1. methanol on clean Ni(111), molecular adsorption, coverage 1.20 nm⁻²: vdW-DF2 shortest bond from adsorbate O to surface Ni 2.21 Å